{"compound": "Ti at the Σ5 [001] symmetric tilt grain boundary with (210) boundary plane in fcc Ir", "system": "replacing Ir, 3.03 solute atoms per nm²", "method": "r2SCAN + Landauer transport", "remark": "this method missed its lab check on pure metals' clean boundaries; may not be converged", "change in specific resistance relative to the clean grain boundary [fΩ m²]": 0.226, "resistance–area product (RA) [fΩ m²]": 0.681, "mean electron reflection probability [%]": 58.3, "Landauer conductance per unit area [×10¹⁵ S/m²]": 0.8549}
{"compound": "C at the Σ5(001) twist GB in fcc Cu", "system": "interstitially segregated, 3.13 solute atoms per square nanometre", "method": "LAK + Landauer transport", "remark": "the same calculation in r2SCAN missed its lab check on pure metals' clean boundaries; the solute changed the boundary's structure; may not be converged", "change in specific resistance relative to the clean grain boundary [fΩ m²]": 0.348, "resistance–area product (RA) [fΩ m²]": 0.504, "mean electron reflection probability [%]": 35.8, "Landauer conductance per unit area [×10¹⁵ S/m²]": 0.7090}
{"compound": "interstitial O at the 52.2° Σ75 asymmetric GB in bcc Mo with (3 4̄ 0)/(2 1̄1 10) planes", "system": "position 104 in the MLIP stability order of 142 sites (most stable = 1), coverage of 0.67 solute atoms per nm²", "method": "LAK + Landauer transport", "remark": "the same calculation in r2SCAN missed its lab check on pure metals' clean boundaries", "change in specific resistance relative to the clean grain boundary [fΩ m²]": 0.057, "resistance–area product (RA) [fΩ m²]": 1.06, "mean electron reflectivity seen from the (3 4̄ 0) grain [%]": 54.9, "mean electron reflectivity seen from the (2 1̄1 10) grain [%]": 54.2, "Landauer conductance per unit area [×10¹⁵ S/m²]": 0.5166}
{"compound": "interstitial C at the Σ5 (210)[001] symmetric tilt grain boundary in L12 Al3Sc", "system": "2.68 solute atoms per nm²", "method": "PBEsol + Landauer transport", "remark": "the same calculation in r2SCAN missed its lab check on pure metals' clean boundaries", "change in specific resistance relative to the clean grain boundary [fΩ m²]": 0.85, "resistance–area product (RA) [fΩ m²]": 2.33, "mean electron reflection probability [%]": 57.4, "Landauer conductance per unit area [×10¹⁵ S/m²]": 0.2462}
{"compound": "O interstitial at the asymmetric 64° (8 9̄ 1 12)/(3 2 5̄ 1̄8) grain boundary in hcp Ru", "system": "position 30 in the MLIP stability order of 159 sites (most stable = 1), coverage of 0.8 solute atoms per nm²", "method": "LAK + Landauer transport", "remark": "the same calculation in r2SCAN missed its lab check on pure metals' clean boundaries", "change in specific resistance relative to the clean grain boundary [fΩ m²]": 0.027, "resistance–area product (RA) [fΩ m²]": 0.725, "mean electron reflectivity seen from the (8 9̄ 1 12) grain [%]": 54.7, "mean electron reflectivity seen from the (3 2 5̄ 1̄8) grain [%]": 56.6, "Landauer conductance per unit area [×10¹⁵ S/m²]": 0.7678}
{"compound": "fluorine at a Σ7 (321)[1̄11] symmetrical tilt grain boundary in face-centered cubic rhodium", "system": "replacing Rh, 1.23 solute atoms per nm²", "method": "LAK + Landauer transport", "remark": "the same calculation in r2SCAN missed its lab check on pure metals' clean boundaries; may not be converged", "change in specific resistance relative to the clean grain boundary [fΩ m²]": 0.024, "resistance–area product (RA) [fΩ m²]": 0.519, "mean electron reflection probability [%]": 54.7, "Landauer conductance per unit area [×10¹⁵ S/m²]": 1.054}
{"compound": "P substituting for Cu at the (101)[010] symmetric tilt grain boundary in θ-CuAl2", "system": "1.08 solute atoms per nm²", "method": "PBEsol + Landauer transport", "remark": "the same calculation in r2SCAN missed its lab check on pure metals' clean boundaries; a lower structure of the clean boundary exists; the solute hardly binds there; the solute's site lies off the boundary plane; may not be converged", "change in specific resistance relative to the clean grain boundary [fΩ m²]": 0.123, "resistance–area product (RA) [fΩ m²]": 0.761, "mean electron reflection probability [%]": 43.5, "Landauer conductance per unit area [×10¹⁵ S/m²]": 0.5716}
{"compound": "S substituting for Al at the Σ3 (112)[1-10] symmetric tilt grain boundary in CsCl-type RuAl", "system": "1.15 solute atoms per nm²", "method": "PBEsol + Landauer transport", "remark": "the same calculation in r2SCAN missed its lab check on pure metals' clean boundaries; may not be converged", "change in specific resistance relative to the clean grain boundary [fΩ m²]": 0.025, "resistance–area product (RA) [fΩ m²]": 0.647, "mean electron reflection probability [%]": 46.9, "Landauer conductance per unit area [×10¹⁵ S/m²]": 0.7251}
{"compound": "Al substituting for Ni at the Σ5 (210)[001] symmetric tilt grain boundary in CsCl-type NiAl", "system": "1.36 solute atoms per nm²", "method": "LAK + Landauer transport", "remark": "the same calculation in r2SCAN missed its lab check on pure metals' clean boundaries; may not be converged", "change in specific resistance relative to the clean grain boundary [fΩ m²]": 0.075, "resistance–area product (RA) [fΩ m²]": 0.926, "mean electron reflection probability [%]": 48.4, "Landauer conductance per unit area [×10¹⁵ S/m²]": 0.5230}